First-principles data

r2SCAN predicts that Sb_{Si} in β-Si3N4 (space group P6_3/m) has a distance from the Sb atom to its nearest neighbour, N (charge -1) of 2.04 Å, a displacement of the Sb atom from the lattice site (charge -1) of 1.70 Å, a distance from the Sb atom to its nearest neighbour, N (charge -2) of 2.08 Å, a displacement of the Sb atom from the lattice site (charge -2) of 1.86 Å, a distance from the Sb atom to its nearest neighbour, N (charge -3) of 2.12 Å and a displacement of the Sb atom from the lattice site (charge -3) of 1.99 Å.